compound; space group; system; method; remark; result
reaction HfCp(NH)Cl2* → HfCpCl2* + NH* on Hf/N-terminated HfN(100); -; -; harmonic transition-state theory on rev-vdW-DF2; this method missed its lab check on barriers; "log10 of the forward rate constant in s⁻¹ (200 °C) -3.8; log10 of the forward rate constant in s⁻¹ (300 °C) -0.9; log10 of the forward rate constant in s⁻¹ (400 °C) 1.1; log10 of the backward rate constant in s⁻¹ (300 °C, per site at unit coverages) 9.9"
AlN(0001), with three F for every four top Al atoms; -; "surface Al atom (bonded to 3 N and F; 1.8 Å below the adsorbate-free surface's top heavy atom) beside intact adsorbed acetic acid, coverage 1.00 per nm²"; r2SCAN ΔSCF on r2SCAN+rVV10 geometries; "its lab check passed, but had no case like this; the slab has an unscreened polarization field; the slab's own field lowers the top's lines by roughly 0.55 eV against the substrate's; its calibration, in a metal, may not carry over; a bond of the surface opens"; core-level Al 2p3/2 binding energy (from the vacuum level of the adsorbate-free surface, calibrated to one measured line) 80.93 eV
a free-standing (101) film of 6 cation layers cut from tetragonal (P42/nmc) ZrO2; -; indexed on a 3.6 × 3.6 × 5.2 Å cell, with 2 H2O taken up on each face, doped with 1 Ge for Zr per 45 Å² cell, dopants in the outermost cation layer; r2SCAN+rVV10; "not checked against measurements; sensitive to the arrangement of H"; change on doping in the vacuum-level step (face near the dopants minus far face) 0.34 eV
bare, unpassivated NiSi(010) (space group No. 62, Pnma setting, b shortest); -; "C atom (bonded to H and 2 C, and to Si of the surface; one of 3 alike) of intact adsorbed aniline, surface coverage 0.89 nm⁻²"; RPBE ΔSCF on r2SCAN+rVV10 geometries; "not checked against measurements; the thin slab distorts; the surface is metastable, as it has a lower form"; core-level C 1s binding-energy shift (relative to C bonded to H and 2 C in gaseous aniline, a mean over 3 such atoms, after adding the adsorbate-free surface's work function) -0.52 eV
amorphous phase of In-Ga-Zn-O with 1:1:4 cation stoichiometry; -; Zn atom (bonded to 5 O at 1.92 to 2.39 Å), pristine, quenched model 5; r2SCAN; "such values missed their lab check; a learned potential made the glass"; "quadrupole coupling C_Q of ⁶⁷Zn -26.9 MHz; field-gradient asymmetry η 0.13"
HfO2 on (001)-oriented Si; -; "Si dangling bond (backed by three Si) with added F (charge 0; 0.1 Å into the amorphous HfO2 from the interface; nearest its centre are F at 0.8 Å, Si at 0.8 Å and Si at 2.7 Å) in a stack"; PBEsol on HSE06 geometries; "atoms' shifts narrowly missed their lab check; one small model of the interface"; "initial-state Hf 4f binding-energy shift caused by the defect (one atom 4.2 Å from the defect's centre) -0.03 eV; initial-state Si 2p binding-energy shift caused by the defect (one atom 4.2 Å from the defect's centre) 0.01 eV; initial-state O 1s binding-energy shift caused by the defect (one atom 4.3 Å from the defect's centre) -0.03 eV; initial-state Hf 4f binding-energy shift caused by the defect (one atom 4.6 Å from the defect's centre) -0.03 eV"
one Hf atom on free-standing graphene with a six-atom hole (one ring) whose 6 rim atoms each carry one F; -; -; HSE06+rVV10 on r2SCAN+rVV10 geometries; "not checked against measurements; a trap on the path costs more to leave"; barrier to pass through the sheet from where it lands 0.52 eV
(100)-oriented Si0.5Ge0.5 (2×1 surface reconstruction, termination of 1 H/dimer atom); -; recoil ejection of GeH from the surface, kick 50° from the outward normal at a random open azimuth to the group GeH as a whole, which has 2 Ge-Ge and 1 Ge-Si bonds to the surface and whose Ge lies 1.45 Å below the highest atom, 1.22 nm² cell at 0 K, one trajectory after a recoil of 9.039 eV; r2SCAN molecular dynamics; -; "greatest force pulling the GeH back 2.03 eV/Å; rise of the GeH at the greatest force 0.950 Å; angle of its flight from the normal (as the GeH comes clear) 72 degrees; kinetic energy of its lateral motion (as the GeH comes clear) 1.56 eV; kinetic energy of its rotation and vibration (as the GeH comes clear) 0.17 eV; kinetic energy of the slab (as the GeH comes clear) 0.73 eV"
Ru(dmbd)(CO)2(g) + H2S(g) → RuH(dmbd)(SH)(CO)2(g) (oxidative addition); -; dmbd: 2,3-dimethylbutadiene; r2SCAN-D4//ωB97X-D3(BJ); "the same calculation in ωB97M-V missed its lab check on transition metals' reaction enthalpies; a species has a lower, rearranged form; the path may end in a higher isomer of the product"; reaction enthalpy at 298 K -77.3 kJ/mol
cubic ZnSe; -; defect pair of Zn-site In and Se-site N (InZn–NSe), charge 0, atom: In with 1 N at 2.12 Å and 3 Se at 2.64 to 2.65 Å, part of the defect; PBEsol ΔSCF on r2SCAN geometries; such values missed their lab check, which had only other elements; core-level In 3d binding-energy shift (relative to In on Zn's site at charge +1) -0.54 eV
SiO2(101) (α-cristobalite, 4.9 single silanols/nm²); -; "band of the C-H stretch of CH2 bonded to C and N (mixed with the antisymmetric C-H stretch of CH2 bonded to two C; the highest in wavenumber of 3 such; one mode per cell) at the reacting site after the step O-H* + SiMe3(NC4H8) → O-SiMe2(NC4H8)* + CH4, simulation cell of 1.6 nm²"; PBEsol; the product may have lower forms; mean length of the stretching bonds 1.102 Å
hydroxylated monoclinic HfO2(-111), with 2.3 terminal OH and 2.3 bridging OH per nm²; -; band of the Mo-O stretch of OH bonded to Hf and Mo (one mode per cell) at the reacting site after the step O-MoF5* + H2O → O-MoF4(OH)* + HF (earlier: MoF6 binds at O-H and loses F as HF), 1.3 nm² cell; PBEsol; "such values missed their lab check in r2SCAN+rVV10; other bonds also changed, which the equation doesn't show; the product may have lower forms"; harmonic wavenumber 493 cm-1
wurtzite ZnO; P63mc; Cu on Zn's site next to Na on Zn's site, charge 0, spin 1, about Cs symmetry, nucleus: Zn with 4 O at 1.95 to 2.03 Å, 3.22 Å from the atom with the most spin, mean of 2 alike; DD-PBE0 on HSE06 geometries; -; "quadrupole coupling eQVzz/h of ⁶⁷Zn 13.2 MHz; net spin on the atom (in its Voronoi cell) 0.004 electrons"
HfO2/SiO2 on Si0.5Ge0.5(001) strained to Si; -; "Si atom (bonded to 3 O at 1.61 to 1.66 Å and 1 Si at 2.50 Å; 1.2 Å from the defect's centre; 2.5 Å into the amorphous SiO2 from the Si0.5Ge0.5/SiO2 interface at the channel's upper face) at an O vacancy (charge 0; 2.3 Å into the amorphous SiO2 from the Si0.5Ge0.5/SiO2 interface at the channel's upper face) in a stack"; PBEsol ΔSCF on HSE06 geometries; "atoms' shifts narrowly missed their lab check; one small model of the interface; the alloy is an ordered stand-in; the frozen core made Si's shifts 12% too large in test molecules"; "core-level Si 2p binding-energy shift (relative to the same atom without the defect) -0.75 eV; initial-state part of the Si 2p shift (relative to the same atom without the defect) -0.12 eV; final-state (screening) part of the Si 2p shift (relative to the same atom without the defect) -0.63 eV"
amorphous Ga-Zn-O with Ga:Zn = 1:2; -; "O atom (bonded to 2 Ga and 1 Zn; 2.82 Å from the defect) at an O vacancy with one H 2.8 Å away (charge -1; as H on metal; the missing O was bonded to 3 Ga; the metals nearest to the vacant site are Ga at 1.5 Å, Ga at 1.6 Å, Ga at 2.5 Å, Zn at 3.3 Å and Zn at 3.7 Å)"; LAK on r2SCAN geometries; "such values missed their lab check; a learned potential made the glass; metals trap two of the electrons, and in HSE06 such forms are almost never as stable as charge +1"; quadrupole coupling C_Q of ¹⁷O 4.93 MHz
Al3Sc; Pm-3m, No. 221; L1₂ structure, superimposed hydrostatic tension of 2 GPa, (111)[11-2] shear, other stresses relaxed, stress and strain relative to the dilated cell; r2SCAN; -; "true shear stress (at 1.4% shear strain) 1.10 GPa; true shear stress (at 3.5% shear strain) 2.64 GPa; true shear stress (at 7% shear strain) 4.72 GPa; true shear stress (at 10.5% shear strain) 5.89 GPa; true shear stress (at 12.2% shear strain) 6.03 GPa; true shear stress (at 14% shear strain) 6.11 GPa"
pyridine adsorbed on amorphous Si3N4 with 4.3 F and 4.3 NH per nm²; -; molecularly adsorbed at 0.86 per nm²; r2SCAN+rVV10; "one small patch, and a learned potential made the glass; the surface is metastable, as it has a lower form"; "deformation energy of the surface 0.55 eV; deformation energy of the adsorbate 0.03 eV; interaction energy of the deformed adsorbate and surface -1.55 eV; nonlocal dispersion term of the adsorption energy -0.32 eV"
Mo substituting for Al at the Σ5 (310)[001] symmetric tilt grain boundary in θ-CuAl2; -; number of solute atoms per unit GB area = 2.2 nm⁻²; r2SCAN; may include another fault beside the boundary; "shortest Mo-Al distance 2.60 Å; shortest Mo-Cu distance 2.73 Å; Bader charge of the Mo solute -1.58 e; expansion normal to the boundary, relative to the clean one -0.02 Å"
layered hexagonal (held flat) AlN with Mg on 8.33% of the cation sites and Zr on 8.33% of the cation sites; -; clamped to the wurtzite phase's (0001) plane at +1% biaxial strain, one quasi-random Al40Mg4Zr4N48 cell; r2SCAN+rVV10; -; "effective coordination number of N 3.7; mean bond length of N 1.880 Å"
the reaction Ti(N(CH3)2)2Cl2* → Ti(N(CH3)2)2Cl* + Cl* on Al-terminated γ-TiAl(110) precovered with 3.7 N(CH3)2 per nm²; -; 1.37 nm² cell; harmonic transition-state theory on optB88-vdW//rev-vdW-DF2; "the same calculation in rev-vdW-DF2 missed its lab check on clean surfaces' barriers; the program warned about an electronic state; the layer rearranges into a higher form than its reference, and a lower one may exist; may be too fast, as any rise to the separated fragments isn't counted"; "log10 of the forward rate constant in s⁻¹ (200 °C) -6.5; log10 of the forward rate constant in s⁻¹ (300 °C) -3.9; log10 of the forward rate constant in s⁻¹ (400 °C) -2.1; log10 of the reaction probability per collision from the gas (300 °C, if the layer doesn't block it) -14.8"
α-phase PdCl2(110); -; reaction Pd(acac)2* → Pd vacancy + Pd(acac)2(g) at a top Pd atom (originally bonded to 4 Cl), cell area 1.55 nm²; r2SCAN+rVV10; "not checked against measurements; a state may be metastable"; desorption energy of the etch product 2.59 eV
NiAl; Pm-3m, No. 221; vanadium atoms randomly occupying aluminum lattice sites, defect site fraction 2.8/100 overall, 6% on Al sites, spin-polarized with FM initial guess; PBEsol; -; "rough share of the projected density of states at the Fermi level (on Ni) 80 %; rough share of the projected density of states at the Fermi level (on Al) 6 %; rough share of the projected density of states at the Fermi level (on V) 14 %"
monoclinic ZrO2; P21/c; Se on O's site, charge +3, spin 1/2, on the O site with 3 Zr at a mean 2.09 Å, about C1 symmetry, nucleus: O with 4 Zr at 2.11 to 2.33 Å, 3.07 Å from the atom with the most spin; r2SCAN on HSE06 geometries; "this charge is never the stable one; in a test radical the isotropic part was over 25% off the all-electron value"; "isotropic ¹⁷O hyperfine coupling a -5.57 MHz; axial ¹⁷O hyperfine coupling b (A∥ = a + 2b) -2.52 MHz"
gas-phase ligand exchange WH2Cp2 + Al(C2H5)3 → WH(C2H5)Cp2 + AlH(C2H5)2; -; -; transition-state theory with Eckart tunneling on ωB97M-V//ωB97X-D3(BJ); not checked against measurements; "log10 of the rate constant in cm³ molecule⁻¹ s⁻¹ (100 °C, high-pressure limit) -37.7; log10 of the rate constant in cm³ molecule⁻¹ s⁻¹ (200 °C, high-pressure limit) -33.1; log10 of the rate constant in cm³ molecule⁻¹ s⁻¹ (300 °C, high-pressure limit) -30.1; log10 of the rate constant in cm³ molecule⁻¹ s⁻¹ (400 °C, high-pressure limit) -28.0"
dissociation of adsorbed SiBr3 into SiBr2* and Br* on Si-terminated Mo5Si3(110); -; -; harmonic transition-state theory on optB88-vdW//rev-vdW-DF2; "the same calculation in rev-vdW-DF2 missed its lab check on barriers; further bonds break past the saddle"; "log10 of the forward rate constant in s⁻¹ (200 °C) 11.1; log10 of the forward rate constant in s⁻¹ (300 °C) 11.4; log10 of the forward rate constant in s⁻¹ (400 °C) 11.6; log10 of the backward rate constant in s⁻¹ (300 °C, per site at unit coverages) 2.3"
wurtzite GaN; -; Ga-site Co (CoGa), charge +1, spin 5/2, about C3v symmetry, nucleus: Ga with 4 N at 1.94 to 1.95 Å, 4.51 Å from the atom with the most spin, mean of 3 alike; PBEsol on HSE06 geometries; the isotropic part lacks core polarization; "isotropic ⁶⁹Ga hyperfine coupling a -0.98 MHz; axial ⁶⁹Ga hyperfine coupling b (A∥ = a + 2b) 0.16 MHz"
CH2OH–H bond-breaking step CH3OH* → CH2OH* + H* on Al-terminated D023-ZrAl3(110); -; -; harmonic transition-state theory on optB88-vdW//rev-vdW-DF2; the same calculation in rev-vdW-DF2 missed its lab check on barriers; "log10 of the forward rate constant in s⁻¹ (200 °C) -3.7; log10 of the forward rate constant in s⁻¹ (300 °C) -0.9; log10 of the forward rate constant in s⁻¹ (400 °C) 1.1; log10 of the backward rate constant in s⁻¹ (300 °C, per site at unit coverages) -2.5; log10 of the reaction probability per collision from the gas (300 °C) -10.4"
migration of the N atom from a deeper site toward the Si-terminated (011) surface of IrSi; -; cell axes ordered b < a < c, 5.1 atoms/nm² of N (4 per cell), weakest-bound adatom, from the most stable site no deeper than 2.15 Å out to the most stable surface site, remaining adatoms on the surface; BEEF-vdW + harmonic transition-state theory on rescaled rev-vdW-DF2 geometries and vibrations; "not checked against measurements; the layer reconstructs the surface, and other reconstructions may be lower; a whole plane shifted sideways, so it may depend on the slab's size; metastable, as a structure with another adatom moved lies lower; the saddle leads to a state with another adatom moved"; "log10 of the rate constant in s⁻¹ (200 °C) -1.4; log10 of the rate constant in s⁻¹ (300 °C) 1.2; log10 of the rate constant in s⁻¹ (400 °C) 3.0"
amorphous In-Ga-Zn oxide (In:Ga:Zn = 1:2:1); -; O atom (bonded to 2 Ga and 1 Zn at 1.82 to 2.00 Å), defect-free, quenched sample 6; r2SCAN; "such values missed their lab check; a learned potential made the glass"; "quadrupole coupling C_Q of ¹⁷O 4.93 MHz; field-gradient asymmetry η 0.80"
MgZnO2; Pmc21, No. 26; Zn-site Bi (BiZn), ordered alloy; DD-RSH-CAM + a hydrogenic model with r2SCAN's band mass; "spin-orbit coupling matters here, and is left out; the host's gap may be too wide"; "transition level above valence band (+1/0) 5.65 eV; transition level below conduction band (+1/0) 0.08 eV"
HfZrO4; Pc; interstitial O, net spin 1 μB at charge +1 and 0 μB at charge 0; r2SCAN; "one charge is never the lowest (negative U); such values missed their lab check"; "effective phonon energy (charge +1, along the +1/0 configuration coordinate) 27 meV; relaxation energy (charge 0, from the geometry of charge +1) 1.01 eV; Huang Rhys factor (charge 0, from the geometry of charge +1) 25; effective phonon energy (charge 0, along the +1/0 configuration coordinate) 33 meV; emission width at 0 K (electron capture at charge +1) 0.54 eV"
the reaction Al(CH3)2ClF* → Al(CH3)2Cl* + F* on Al/Ru-terminated RuAl(110); -; -; harmonic transition-state theory on optB88-vdW//rev-vdW-DF2; "the same calculation in rev-vdW-DF2 missed its lab check on barriers; an adsorbate has partly split; only an estimate, as no saddle converged"; "log10 of the forward rate constant in s⁻¹ (200 °C) 6.8; log10 of the forward rate constant in s⁻¹ (300 °C) 8.0; log10 of the forward rate constant in s⁻¹ (400 °C) 8.9"